Computed values

hydroxylated wurtzite ZnO(0001), with 5.6 bridging OH per nm², after adsorbing 1.8 HCl per nm², 1.08 nm² cell by r²SCAN+rVV10 (remark: a rebuilt layer, which a real surface needn't reach; from a provisional projection; the polar slab has an unscreened field) -> mean ICOHP of the intact O–Zn back bonds before modification, for surface O bonded to 1 H of the added atoms -1.42 eV, ICOHP_avg,after of retained O–Zn back bonds for surface O coordinated by 1 added H -1.66 eV